Relaxed structures from a DFT study of these cases:
- Zr in place of one Ru atom in the top plane of the stepped Ru(10-15) surface
- Zr in place of one Ru atom 0.8 Å below the stepped Ru(10-15) surface
- Zr in place of one Ru atom 2.3 Å below the stepped Ru(10-15) surface
- Zr in place of one Ru atom 3.9 Å below the stepped Ru(10-15) surface

They can include metastable forms, forms that only their symmetry keeps from distorting, and reference structures, such as a clean host or a free molecule. Many lattices were held, and may come from another functional. Learned potentials proposed many of the starting structures, and made any amorphous part.

A slab (77 Ru and 1 Zr atoms), relaxed in rev-vdW-DF2 with the first 21 atoms held:
78
Lattice="12.5576 0 0 -0.8766 8.0795 0 0 0 23.3" pbc="T T F"
Ru 1.042 0.113 5.5
Ru 0.75 2.806 5.5
Ru 0.458 5.499 5.5
Ru 6.737 2.093 5.634
Ru 6.444 4.787 5.634
Ru 6.152 7.48 5.634
Ru 11.262 1.222 6.303
Ru 10.97 3.915 6.303
Ru 10.678 6.608 6.303
Ru 4.691 0.509 6.437
Ru 4.399 3.202 6.437
Ru 4.107 5.895 6.437
Ru 8.925 2.331 7.106
Ru 8.632 5.024 7.106
Ru 8.34 7.717 7.106
Ru 2.354 1.618 7.24
Ru 2.061 4.311 7.24
Ru 1.769 7.004 7.24
Ru 6.879 0.746 7.909
Ru 6.587 3.439 7.909
Ru 6.295 6.133 7.909
Ru 0.291 0.031 7.945
Ru 0.002 2.725 7.947
Ru -0.291 5.415 7.947
Ru 4.541 1.856 8.663
Ru 4.243 4.547 8.664
Ru 3.956 7.24 8.664
Ru 10.529 1.144 8.792
Ru 10.237 3.837 8.792
Ru 9.944 6.529 8.792
Ru 2.491 0.271 9.489
Ru 2.207 2.966 9.493
Ru 1.914 5.656 9.493
Ru 8.196 2.253 9.614
Ru 7.901 4.945 9.619
Ru 7.612 7.639 9.615
Ru -0.44 6.765 10.248
Ru 0.141 1.376 10.251
Ru -0.142 4.072 10.251
Ru 6.148 0.667 10.441
Ru 5.847 3.358 10.428
Ru 5.553 6.054 10.428
Ru 10.374 2.488 11.093
Ru 10.081 5.183 11.092
Ru 9.792 7.878 11.092
Ru 3.802 1.768 11.207
Ru 3.52 4.469 11.246
Ru 3.216 7.168 11.207
Ru 8.349 0.907 11.897
Ru 8.048 3.602 11.904
Ru 7.756 6.289 11.902
Ru 1.756 0.19 12.016
Ru 1.451 2.887 12.01
Ru 1.159 5.572 12.01
Ru 6.009 2.033 12.714
Ru 5.704 4.707 12.726
Ru 5.428 7.384 12.714
Ru 11.986 1.306 12.812
Ru 11.698 3.999 12.809
Ru 11.405 6.69 12.809
Ru 3.928 0.426 13.531
Ru 3.623 3.099 13.507
Ru 3.329 5.828 13.505
Ru 9.331 5.101 13.649
Ru 9.629 2.413 13.654
Ru 9.042 7.791 13.656
Ru 1.561 1.53 14.232
Ru 1.295 4.228 14.23
Ru 0.975 6.919 14.233
Ru 7.605 0.827 14.367
Ru 7.335 3.501 14.368
Ru 7.039 6.237 14.367
Ru 11.882 2.662 14.959
Ru 11.588 5.345 14.96
Ru 11.281 8.04 14.959
Ru 5.345 1.884 15.13
Ru 4.75 7.387 15.13
Zr 4.859 4.615 15.362

A slab (77 Ru and 1 Zr atoms), relaxed in rev-vdW-DF2 with the first 21 atoms held:
78
Lattice="12.5576 0 0 -0.8766 8.0795 0 0 0 23.3" pbc="T T F"
Ru 1.042 0.113 5.5
Ru 0.75 2.806 5.5
Ru 0.458 5.499 5.5
Ru 6.737 2.093 5.634
Ru 6.444 4.787 5.634
Ru 6.152 7.48 5.634
Ru 11.262 1.222 6.303
Ru 10.97 3.915 6.303
Ru 10.678 6.608 6.303
Ru 4.691 0.509 6.437
Ru 4.399 3.202 6.437
Ru 4.107 5.895 6.437
Ru 8.925 2.331 7.106
Ru 8.632 5.024 7.106
Ru 8.34 7.717 7.106
Ru 2.354 1.618 7.24
Ru 2.061 4.311 7.24
Ru 1.769 7.004 7.24
Ru 6.879 0.746 7.909
Ru 6.587 3.439 7.909
Ru 6.295 6.133 7.909
Ru 0.291 0.03 7.947
Ru 0 2.724 7.947
Ru -0.291 5.416 7.949
Ru 4.535 1.854 8.658
Ru 4.244 4.55 8.658
Ru 3.953 7.238 8.658
Ru 10.528 1.147 8.791
Ru 10.236 3.834 8.791
Ru 9.944 6.529 8.794
Ru 2.494 0.272 9.488
Ru 2.201 2.962 9.49
Ru 1.917 5.658 9.497
Ru 8.194 2.252 9.625
Ru 7.893 4.946 9.61
Ru 7.6 7.636 9.609
Ru 0.144 1.378 10.252
Ru -0.15 4.07 10.256
Ru -0.439 6.763 10.253
Ru 6.143 0.663 10.418
Ru 5.85 3.365 10.417
Ru 5.564 6.052 10.454
Ru 10.372 2.491 11.092
Ru 10.08 5.184 11.079
Ru 9.787 7.873 11.077
Ru 3.795 1.773 11.23
Ru 3.502 4.47 11.217
Ru 3.21 7.158 11.218
Ru 8.334 0.892 11.907
Ru 8.039 3.61 11.907
Ru 7.737 6.29 11.93
Ru 1.749 0.191 12.01
Ru 1.457 2.883 12.014
Ru 1.175 5.576 12.012
Ru 5.987 2.013 12.684
Ru 5.712 4.711 12.709
Ru 5.422 7.397 12.71
Ru 11.986 1.299 12.815
Ru 11.694 4.004 12.818
Ru 11.399 6.691 12.82
Ru 3.913 0.432 13.518
Ru 3.622 3.108 13.519
Ru 3.358 5.812 13.531
Ru 9.377 5.075 13.613
Ru 9.081 7.829 13.61
Ru 9.613 2.407 13.671
Ru 1.562 1.534 14.228
Ru 1.273 4.227 14.229
Ru 0.992 6.916 14.224
Ru 7.565 0.89 14.361
Ru 7.287 3.451 14.361
Zr 7.125 6.225 14.779
Ru 11.872 2.655 14.961
Ru 11.595 5.356 14.976
Ru 11.31 8.04 14.975
Ru 5.321 1.937 15.111
Ru 4.981 4.613 15.127
Ru 4.688 7.331 15.128

A slab (77 Ru and 1 Zr atoms), relaxed in rev-vdW-DF2 with the first 21 atoms held:
78
Lattice="12.5576 0 0 -0.8766 8.0795 0 0 0 23.3" pbc="T T F"
Ru 1.042 0.113 5.5
Ru 0.75 2.806 5.5
Ru 0.458 5.499 5.5
Ru 6.737 2.093 5.634
Ru 6.444 4.787 5.634
Ru 6.152 7.48 5.634
Ru 11.262 1.222 6.303
Ru 10.97 3.915 6.303
Ru 10.678 6.608 6.303
Ru 4.691 0.509 6.437
Ru 4.399 3.202 6.437
Ru 4.107 5.895 6.437
Ru 8.925 2.331 7.106
Ru 8.632 5.024 7.106
Ru 8.34 7.717 7.106
Ru 2.354 1.618 7.24
Ru 2.061 4.311 7.24
Ru 1.769 7.004 7.24
Ru 6.879 0.746 7.909
Ru 6.587 3.439 7.909
Ru 6.295 6.133 7.909
Ru 0.293 0.022 7.942
Ru -0.002 2.731 7.942
Ru -0.292 5.416 7.955
Ru 4.539 1.854 8.663
Ru 4.246 4.55 8.657
Ru 3.957 7.24 8.661
Ru 10.535 1.142 8.809
Ru 10.243 3.842 8.784
Ru 9.952 6.526 8.784
Ru 2.499 0.268 9.496
Ru 2.204 2.964 9.494
Ru 1.917 5.658 9.495
Ru 8.174 2.248 9.61
Ru 7.896 4.942 9.608
Ru 7.593 7.641 9.608
Ru 0.165 1.378 10.202
Ru -0.146 4.054 10.267
Ru -0.442 6.776 10.268
Ru 6.163 0.664 10.436
Ru 5.858 3.363 10.427
Ru 5.555 6.05 10.43
Ru 10.334 2.514 11.048
Ru 9.756 7.839 11.048
Ru 10.083 5.182 11.086
Ru 3.795 1.77 11.238
Ru 3.513 4.462 11.227
Ru 3.223 7.165 11.23
Ru 8.39 0.911 11.938
Ru 8.056 3.589 11.917
Ru 7.757 6.3 11.914
Ru 1.796 0.164 12.037
Ru 1.501 2.91 12.037
Ru 1.162 5.573 12.019
Ru 6.014 2.015 12.698
Ru 5.706 4.706 12.697
Ru 5.432 7.395 12.698
Ru 11.691 4.043 12.849
Zr 11.959 1.297 12.886
Ru 11.413 6.638 12.85
Ru 3.933 0.421 13.548
Ru 3.645 3.12 13.544
Ru 3.346 5.808 13.528
Ru 9.363 5.105 13.613
Ru 9.556 2.448 13.774
Ru 8.984 7.739 13.775
Ru 1.284 4.216 14.24
Ru 0.992 6.92 14.242
Ru 1.635 1.537 14.284
Ru 7.565 0.817 14.375
Ru 7.246 3.509 14.381
Ru 6.955 6.203 14.379
Ru 11.615 5.346 15.016
Ru 5.315 1.934 15.122
Ru 11.811 2.713 15.054
Ru 5.022 4.632 15.126
Ru 4.727 7.321 15.119
Ru 11.245 7.961 15.054

A slab (77 Ru and 1 Zr atoms), relaxed in rev-vdW-DF2 with the first 21 atoms held:
78
Lattice="12.5576 0 0 -0.8766 8.0795 0 0 0 23.3" pbc="T T F"
Ru 1.042 0.113 5.5
Ru 0.75 2.806 5.5
Ru 0.458 5.499 5.5
Ru 6.737 2.093 5.634
Ru 6.444 4.787 5.634
Ru 6.152 7.48 5.634
Ru 11.262 1.222 6.303
Ru 10.97 3.915 6.303
Ru 10.678 6.608 6.303
Ru 4.691 0.509 6.437
Ru 4.399 3.202 6.437
Ru 4.107 5.895 6.437
Ru 8.925 2.331 7.106
Ru 8.632 5.024 7.106
Ru 8.34 7.717 7.106
Ru 2.354 1.618 7.24
Ru 2.061 4.311 7.24
Ru 1.769 7.004 7.24
Ru 6.879 0.746 7.909
Ru 6.587 3.439 7.909
Ru 6.295 6.133 7.909
Ru -0.013 2.73 7.946
Ru -0.306 5.411 7.946
Ru 0.295 0.029 7.956
Ru 4.251 4.549 8.623
Ru 4.53 1.864 8.676
Ru 3.948 7.231 8.675
Ru 10.518 1.142 8.797
Ru 10.24 3.832 8.797
Ru 9.944 6.534 8.794
Ru 2.49 0.27 9.494
Ru 2.164 2.947 9.467
Ru 1.868 5.664 9.469
Ru 8.2 2.258 9.619
Ru 7.896 4.944 9.621
Ru 7.616 7.635 9.616
Ru 0.13 1.369 10.261
Ru -0.139 4.071 10.263
Ru -0.451 6.765 10.26
Ru 6.131 0.664 10.448
Ru 5.906 3.341 10.429
Ru 5.607 6.084 10.428
Ru 10.373 2.484 11.099
Ru 10.074 5.183 11.099
Ru 9.781 7.877 11.096
Ru 3.786 1.727 11.257
Zr 3.535 4.471 11.306
Ru 3.191 7.207 11.256
Ru 8.332 0.903 11.912
Ru 8.058 3.601 11.922
Ru 7.766 6.29 11.922
Ru 1.748 0.188 12.035
Ru 1.409 2.868 12.049
Ru 1.112 5.579 12.049
Ru 6.001 2.024 12.721
Ru 5.417 7.39 12.722
Ru 11.968 1.297 12.838
Ru 11.679 3.995 12.838
Ru 5.773 4.713 12.774
Ru 11.38 6.693 12.841
Ru 3.93 0.426 13.574
Ru 9.053 7.799 13.645
Ru 9.63 2.401 13.656
Ru 3.626 3.1 13.692
Ru 9.338 5.102 13.662
Ru 3.33 5.828 13.691
Ru 1.547 1.526 14.254
Ru 1.266 4.224 14.258
Ru 0.962 6.917 14.255
Ru 7.567 0.823 14.381
Ru 7.318 3.492 14.399
Ru 7.016 6.237 14.399
Ru 11.86 2.651 14.991
Ru 11.571 5.348 14.993
Ru 11.27 8.04 14.998
Ru 5.368 1.931 15.156
Ru 5.07 4.635 15.169
Ru 4.78 7.34 15.158
